PBEsol on HSE06 geometries predicts that interstitial H (charge -1; 0.5 Å into the amorphous SiO2 from the interface; nearest its centre are H at 0.0 Å, Si at 1.5 Å and Hf at 2.1 Å) in a stack of monoclinic HfO2(001) on amorphous SiO2 (remark: atoms' shifts narrowly missed their lab check; one small model of the interface) has an initial-state Si 2p binding-energy shift caused by the defect (one atom 1.5 Å from the defect's centre) of -0.69 eV, an initial-state Hf 4f binding-energy shift caused by the defect (one atom 2.1 Å from the defect's centre) of -0.88 eV, an initial-state O 1s binding-energy shift caused by the defect (one atom 2.2 Å from the defect's centre) of -1.57 eV, an initial-state O 1s binding-energy shift caused by the defect (one atom 2.3 Å from the defect's centre) of -1.08 eV, an initial-state O 1s binding-energy shift caused by the defect (one atom 2.4 Å from the defect's centre) of -0.25 eV and an initial-state O 1s binding-energy shift caused by the defect (one atom 2.6 Å from the defect's centre, the lower in value of 2 sorts there) of -0.43 eV.

PBEsol on HSE06 geometries predicts that a Si dangling bond (backed by three Si, a centre of the Pb family) (charge 0; spin moment 1 μB; 1.1 Å into the Si from the interface; nearest its centre are Si at 0.0 Å, Si at 2.3 Å and Si at 2.3 Å) in a stack of model structure 2 for the SiO2-on-Si(111) system (remark: atoms' shifts narrowly missed their lab check; one small model of the interface) has an initial-state Si 2p binding-energy shift caused by the defect (one atom 3.9 Å from the defect's centre) of 0.00 eV and an initial-state O 1s binding-energy shift caused by the defect (one atom 4.1 Å from the defect's centre) of 0.01 eV.

PBEsol on HSE06 geometries gives a Si dangling bond (backed by three Si) (charge 0; spin moment 1 μB; 0.7 Å into the Si from the interface; nearest its centre are Si at 0.0 Å, Si at 2.3 Å and Si at 2.3 Å) in a stack of Si(001)–HfO2 interface (remark: atoms' shifts narrowly missed their lab check; one small model of the interface) an initial-state Si 2p binding-energy shift caused by the defect (one atom 0.0 Å from the defect's centre) of -0.02 eV, an initial-state Si 2p binding-energy shift caused by the defect (one atom 2.3 Å from the defect's centre, the lower in value of 2 sorts there) of 0.01 eV, an initial-state Si 2p binding-energy shift caused by the defect (one atom 2.3 Å from the defect's centre, the higher in value of 2 sorts there) of 0.12 eV, an initial-state Si 2p binding-energy shift caused by the defect (one atom 2.4 Å from the defect's centre) of 0.00 eV, an initial-state O 1s binding-energy shift caused by the defect (one atom 3.2 Å from the defect's centre) of -0.04 eV and an initial-state Si 2p binding-energy shift caused by the defect (one atom 3.4 Å from the defect's centre) of 0.10 eV.